Q: What does ωB97M-V/C-PCM//B3LYP-D4 with no outer waters give for the anation of aqueous [TiF(H2O)5]²⁺ by F⁻ yielding [TiF2(H2O)4]⁺ + H2O (remark: the same calculation in ωB97M-V/SMD missed its lab check)?
A: The log10 of the stability constant at 25 °C is 26.5.

Q: What does DFT (r2SCAN) give for C_O in sapphire (aluminum oxide) (charge -2) (remark: such values missed their lab check)?
A: The initial-state O 1s ΔBE referenced to the defect-free host (1 atom, distance to defect center 1.7 Å, algebraic minimum over 2 nonequivalent sites at that distance) is -0.90 eV, the initial-state O 1s core-level shift (CLS, binding-energy scale) from pristine bulk for one atom in the shell 1.7 Å from the defect center, higher in value of the shell's 2 site classes is -0.84 eV, the initial-state chemical shift of the oxygen 1s binding energy for one atom 2.2 Å from the centre of the defect, referenced to the perfect lattice is -0.44 eV, the mean initial-state O 1s binding energy shift of 2 atoms at 2.6 Å from the defect centre, relative to the pristine crystal is -0.51 eV, the initial-state chemical shift of the oxygen 1s binding energy for one atom 3.0 Å from the centre of the defect, referenced to the perfect lattice is -1.88 eV and the initial-state chemical shift of the oxygen 1s binding energy for one atom 3.3 Å from the centre of the defect, referenced to the perfect lattice is -1.15 eV.

Q: What does DFT (r2SCAN) give for an O atom (of a hydroxyl; neighbours Zn at 2.08 Å (which has 4 O), Zn at 2.08 Å (5 O), In at 2.18 Å (5 O); H at 0.988 Å; 0.99 Å from the defect) at interstitial H (charge +1; as a hydroxyl; nearest metals Zn at 2.5 Å, Zn at 2.6 Å, Ga at 2.7 Å, In at 2.7 Å and In at 2.9 Å) in amorphous In-Ga-Zn oxide (In:Ga:Zn = 2:2:1) (remark: not checked against measurements; a learned potential made the glass; without the cell's charged background, about 0.2 eV higher per unit of positive charge; with the core hole its sign may differ)?
A: The initial-state contribution to the O 1s binding energy shift from the average over O atoms in the defect-free film is 0.77 eV and the change in the atom's initial-state O 1s binding energy on introducing the defect is 1.59 eV.

Task: estimate the HSE06 (partly with r²SCAN force constants) + T-matrix and Boltzmann transport result for Zn_Al in aluminum antimonide (F-43m) (charge -1, no free-carrier scattering) (remark: the same calculation in r2SCAN missed its lab check on dopants that give free carriers; the defect's scattering is probably a little low).
Answer: defect concentration at which κ_latt(300 K) is 10% below its defect-free value 1.2e+19 cm⁻³ and defect concentration at which κ_latt(300 K) is 50% below its defect-free value 1.9e+20 cm⁻³